With r²SCAN, we obtain for an O atom (bonded to 1 In, 1 Ga and 2 Zn; to 1 Ga and 2 Zn without the defect; 3.09 Å from the defect) at an O vacancy holding one H (charge +1; as H on metal; the missing O was bonded to 1 In and 2 Zn; nearest metals Zn at 1.8 Å, In at 2.0 Å, Zn at 2.8 Å, Zn at 2.9 Å and Zn at 3.0 Å) in amorphous 1:1:2 indium-gallium-zinc oxide (remark: not checked against measurements; a learned potential made the glass; without the cell's charged background, about 0.2 eV higher per unit of positive charge; with the core hole its sign may differ) an initial-state O 1s binding-energy shift (relative to its element's mean in the defect-free film) of 0.30 eV and an initial-state O 1s binding-energy shift (relative to the same atom without the defect) of 0.33 eV.